{"compound": "gaseous AsH(NHMe)2", "system": "name: bis(methylamino)arsine", "method": "ωB97M-V without VV10//ωB97X-D3(BJ)", "μ_tot [D]": 1.80}